Computed values

fluorinated monoclinic HfO2(001) with 7.6 × 10¹⁴ bridging F atoms/cm², surface Hf atom (bonded to 5 O and 2 F, and to O of the adsorbate; 1.4 Å below the adsorbate-free surface's top heavy atom) beside reacted hexafluoroacetylacetone (enol) (split into C5HF6O2 (on Hf) and H (on O)), coverage 0.95 per nm²
functional: r²SCAN+rVV10
remark: one of several forms of this termination; the surface is metastable, as it has a lower form; other products may be lower
shortest bond length Hf-O: 2.03 Å
longest bond length Hf-O: 2.31 Å
shortest bond length Hf-F: 2.06 Å
longest bond length Hf-F: 2.17 Å
bond length Hf-O (to the adsorbate): 2.24 Å